{"compound": "1T-S₂W", "method": "r2SCAN+D3(BJ)", "mean density of states in a window of roughly ±0.4 eV centred on EF [states/eV per atom]": 0.395, "ω_max(Γ) of the simulation cell [cm-1]": 391.0}
{"compound": "Mo₂NiPtTi₈", "space_group": "I4/mmm", "system": "-0.75% equibiaxial strain in (100)", "method": "hybrid DFT (HSE06)", "mean density of states in a window of roughly ±0.4 eV centred on EF [states/eV per atom]": 0.977, "energy relative to the unstrained structure [meV/atom]": 1.365, "avg. in-plane stress (+ = tension) [GPa]": -1.575}
{"compound": "RuSn₂", "space_group": "I4/mcm", "method": "r2SCAN+D3(BJ)", "mean density of states in a window of roughly ±0.4 eV centred on EF [states/eV per atom]": 0.582}
{"compound": "Ag₅Hf", "space_group": "P4/mmm", "method": "DFT (r2SCAN)", "mean density of states in a window of roughly ±0.4 eV centred on EF [states/eV per atom]": 0.492, "ω_max(Γ) of the simulation cell [cm-1]": 173.2}